Calculated properties

HfTi3Si2Ge2 (Pm), Ta substituting for Ti (site 3 of 3), 8.33% Ta by rev-vdW-DF2 (remark: doubtful: the average over energy may be far from the value at the Fermi level itself, and can even change the other way) -> D(E) averaged from about 0.4 eV below to about 0.4 eV above E<sub>F</sub> 0.475 states/eV per atom